Calculated properties

crystal	symmetry	case	functional	computed band gap [eV]
Y3Cu(110) slab	#123	12.2 Å film	r2SCAN+SOC	0.00